Compound & System & Functional & Remark & Result \\
\hline
GaEt3 adsorbed on bare MgO(100) & coverage 0.71 per nm², intact & r²SCAN+rVV10 & - & Bader charge on the adsorbate (net, positive for electron loss) -0.21 e; change in vacuum level on adsorption 0.41 eV \\
monolayer of MoS2, then modified (S replaced by 2 O: 8.6 per nm²) & recoil ejection of MoO from the surface, kick along the outward surface normal applied to MoO as a unit, bridging ligands included, 3 Mo-S, 3 Mo-O and 1 O-Mo surface bonds, Mo 3.35 Å beneath the topmost atom, 1.40 nm² supercell, T = 0 K & DFT-r2SCAN & not checked against measurements & energy cost of removing a neutral MoO group with both fragment and surface held rigid 13.06 eV \\